First-principles data

## cubic CdS [F-43m, no. 216], (110)-oriented surface, 10.3 Å slab
HSE06@PBE results
theoretical smallest direct gap: 2.483 eV
experiment: bulk CdS (sphalerite, F-43m): band gap 2.4 eV

## Tl2Ni3S2 [R-3m, no. 166]
GGA-PBE results
density of states within about 0.4 eV of the Fermi level: 0.574 states/eV per atom

## TiSnS4 [P2/m], Nb substituting for Sn, 1 in 4
r²SCAN+rVV10 results
density of states within about 0.4 eV of the Fermi level: 0.192 states/eV per atom

## CuO [P4_2/mmc, no. 131], (101)-oriented surface, 10.3 Å slab
RPBE results
density of states within about 0.2 eV of the Fermi level: 0.621 states/eV per atom

## Cr4TaHfN6 [P3m1, no. 156], neutral point defect Cr_{Ta}, pure-element reservoirs, 48-atom supercell
GGA-PBE results
remark: not the ground state
defect formation energy: 1.02 eV

## CoRuSi2, film with its surfaces parallel to the (001) planes, ca. 9 Å thick, outermost ruthenium exchanged for iridium
GGA-PBEsol results
work function: 4.74 eV

## HfTiSi8C10 [Cm]
revPBE results
hole mass (harmonic mean over directions): 0.801 m_e

## SnMoS4 [P-6m2], neutral S vacancy (next to 3 Mo), 24-atom cell
LDA results
theoretical gap between filled and empty levels: 0.000 eV

## Sn3GeO8 [Pmmm, no. 47], point defect Bi_{Sn} (site 3 of 3), sublattice concentration 1/6
GGA-PBE results
theoretical widest gap near the Fermi level: 0.780 eV
theoretical gap between filled and empty levels: 0.000 eV

## M'-TaLuO4 [P2/c, no. 13], (010)-oriented surface, 10.8 Å slab
GGA-PBEsol results
mean distance to the nearest neighbour: 1.953 Å
distance between the film's outermost nuclei: 9.942 Å
shortest distance between two atoms: 1.848 Å

## 2H beta-GaSe, neutral point defect Cu_{i}, supercell of 32 atoms, under gallium-rich conditions
PBE+D3(BJ) results
defect formation energy: 2.01 eV

## InAlSc2N4 [Cm, no. 8]
PET-OMat-S (machine-learned potential) results
energy of formation: -1.13 eV per atom